Computed values

DFT (r2SCAN) gives a Ga atom (bonded to 5 O; 3.60 Å from the defect) at an O vacancy (charge +2; the missing O was bonded to 1 In and 3 Ga; nearest metals Ga at 2.1 Å, Ga at 2.2 Å, Ga at 2.3 Å, In at 2.5 Å and Ga at 3.1 Å) in a-InGaZnO (In:Ga:Zn = 1:4:1) (remark: not checked against measurements; a learned potential made the glass; includes a lasting rearrangement of the glass; without the cell's charged background, about 0.2 eV higher per unit of positive charge; with the core hole its sign may differ) an initial-state Ga 1s binding energy relative to the average for gallium in the defect-free film of 0.33 eV and a Ga 1s binding energy shift in the initial-state approximation, relative to the same atom without the defect of -0.03 eV.